DFT results

HSE predicts that YBiO$_4$ (P2/c, #13) has a calculated band gap of 2.15 eV.
r²SCAN predicts that ZrIr (Cmcm) (no spin) has a calculated band gap of 0.00 eV.
HSE predicts that Ba$_2$PbO$_3$ (P$\bar{1}$, #2) has a calculated band gap of 3.63 eV.
HSE predicts that Li2Cd5O5 (C2/m) has a calculated band gap of 0.00 eV.